DFT results

crystal & space group & case & functional & remark & result \\
\hline
triclinic NbOF & #2 & - & r²SCAN & - & ρ 5.33 g/cm³; energy relative to competing phases 136 meV atom⁻¹; energy of cohesion 6.10 eV per atom \\
monoclinic Ti2(CN2)N2 & #12 & - & r2SCAN+rVV10 & - & net magnetization 0.0 μB per atom \\
PbFe4V2O12 & R3m & - & r2SCAN+U & - & site magnetic moment (max.) 3.85 μ_B; spontaneous magnetization 0.00 T; energy of the lowest non-ferromagnetic order relative to the ferromagnetic state -185 meV per magnetic atom \\
CaLa3Mg5 & I41/amd & - & r²SCAN & - & ρ 3.47 g/cm³; energy relative to competing phases 48 meV atom⁻¹; energy of cohesion 2.58 eV per atom; D(E_F) 0.81 per eV per atom \\
tetragonal FePdAu2 & #123 & - & r²SCAN & - & ρ 14.67 g/cm³; energy relative to competing phases 65 meV atom⁻¹; energy of cohesion 3.93 eV per atom; D(E_F) 0.86 per eV per atom \\
monoclinic Zr8C4N3 (20-1) surface & #12 & - & r²SCAN & - & surface energy 1.7 J m⁻² \\
hexagonal Cr4ZnGaC2 & #194 & - & r²SCAN & - & volume per atom 12 Å³/atom \\
MnRuO4 & I41md & - & r2SCANh & - & site magnetic moment (max.) 2.55 μ_B; spontaneous magnetization 0.00 T \\
cubic SrTe (111) surface & #217 & - & r2SCAN+rVV10 & perhaps lowered by a distortion & surface energy 0.5 J m⁻² \\
MnPd8 & I4/mmm & - & r²SCAN & - & volume per atom 15 Å³/atom \\
tetragonal WFe4B2P (110) surface & #140 & - & r²SCAN & - & surface energy 2.3 J m⁻² \\
Ni6PtGa & P4/mmm & (111) surface & PBEsol & - & surface energy 2.1 J m⁻² \\